Simulation summary

| Crystal | System | Functional | Remark | Infrared intensity (per cell, field normal to the surface) [km/mol] |
|---|---|---|---|---|
| OH-terminated amorphous SiO₂ (4.1 OH nm⁻²) | band of the C-C stretch of CH2 bonded to C and Si (mixed with the C-C stretch of CH3 bonded to C; rock of CH3 bonded to C; one mode per cell) at the reacting site before the step O-H* + O-Si(nPr)Cl2* → (O)2Si(nPr)Cl* + HCl (earlier: Si(nPr)Cl3 binds at O-H and loses Cl as HCl), in-plane cell area of 1.5 nm² | rev-vdW-DF2 | not checked against measurements; one small patch, and a learned potential made the glass | 0.1 |
| β-Si3N4(0001) with 6.0 NH2 and 6.0 NH per nm² | band of the symmetric Si-N stretch of N bonded to Hf and two Si (one mode per cell) at the reacting site before the step N-H* + N-Hf(NH2)3* → (N)2Hf(NH2)2* + NH3 (earlier: HfCl4 binds at N-H and loses Cl as HCl, then NH3 replaces the grafted group's Cl with NH2, releasing HCl (three times)), 1.5 nm² cell | r²SCAN+rVV10 | not checked against measurements | 96 |
| hydrogen-terminated silicon (100)-(2×1) with one hydrogen atom at each end of every dimer | band of the N-C stretch of CH2 bonded to C and N (mixed with the C-C stretch of CH3 bonded to C; the lower in wavenumber of 2 such; one mode per cell) at the reacting site after the step Si-H* + Hf(NEt2)4 → Si-Hf(NEt2)3* + HNEt2, in-plane cell area of 1.2 nm² | rev-vdW-DF2 | not checked against measurements; the product may have lower forms | 0.1 |
| OH-terminated amorphous InGaZnO₄ (6.9 OH nm⁻²) | band of the bend of OH bonded to Ga and In (the higher in wavenumber of 2 such; one mode per cell) at the reacting site after the step O-Si(SiCl3)Cl2* + H2O → O-Si(SiCl3)Cl(OH)* + HCl (earlier: Si2Cl6 binds at O-H and loses Cl as HCl; SiCl3 = trichlorosilyl), in-plane cell area of 1.2 nm² | DFT-PBEsol | not checked against measurements; one small patch, and a learned potential made the glass; another conformer than in r2SCAN+rVV10; the product may have lower forms | 0.1 |